{"formula": "ScInN2", "case": "(010) surface slab, thickness ≈ 8 Å, indexed as {110} in the underlying cubic cell, Ga substituted for the outermost Sc", "xc": "r²SCAN", "electron work function [eV]": 4.96}
{"formula": "NbC", "case": "(001) surface slab, thickness ≈ 11 Å", "xc": "MS2", "electron work function [eV]": 3.60}
{"formula": "NaLiTaNbO6", "sg": "R3", "xc": "RPBE", "remark": "doubtful: it includes the strain energy of another functional's geometry", "ΔE_mix vs. R3 Li2TaNbO6 and R3 Na2TaNbO6 [meV/atom]": 14.81}
{"formula": "In2SeS", "sg": "R3m", "case": "two-dimensional structure, 1L", "xc": "PBEsol+D3(BJ)", "remark": "doubtful", "CBM depth below vacuum [eV]": 4.66}